## lanthanum indium oxide LaInO3 (space group P63/mmc), (10-10) surface plane, top layer InO2, then La2O2, from the bulk band edges
DFT (r2SCAN) results
conduction band minimum below the vacuum level: 3.2 eV

## orthorhombic Bi2MoO6(100) surface, top layer O (out of 3 O), then 2 O (out of 3 O) and O, from the bulk band edges
DFT (r2SCAN) results
ionization energy: 7.3 eV

## baddeleyite (ZrO2), Sc_Zr-Va_O pair
hybrid DFT (HSE06) results
remark: at or just beyond a band edge in HSE06
double acceptor level (−1/−2) above Ev: 5.20 eV
double acceptor level (−1/−2) below Ec: 0.01 eV

## La2IrPd3Ga4 intermetallic (space group P-4m2), (001) surface plane, top layer Pd, then 2 Ga
DFT (r2SCAN) results
electron work function: 4.2 eV

## Mg3MnO2(BO3)2(111) surface (space group C2/m), top layer O, then half a plane of Mg2B2, O, O, O and MgMn
r2SCAN+U results
surface relaxation Δz of the outer O atoms (relative to the slab center, outward positive): -0.13 angstrom

## Na2PdP2O7 (space group C2/c), C_O center, at (0.11, 0.22, 0.01), Wyckoff 8f
r2SCAN with HSE06 band edges results
PL FWHM (300 K, electron capture, initial charge +1): 0.68 eV

## MoS2 (space group P63/mmc), interstitial H
r2SCAN+rVV10 with HSE06 band edges results
remark: The perfect crystal gains by a distortion that a defect or a carrier set off in another calculation, so it is probably unstable at 0 K, and these numbers are for the undistorted form
number of unpaired spins in charge state +1: 0.00
number of unpaired spins in charge state 0: 1
number of unpaired spins in charge state -1: 0.00

## V6CoGa (space group Pm-3), (111) surface, ending in half a plane of Ga over 3 V
DFT (r2SCAN) results
electron work function: 3.9 eV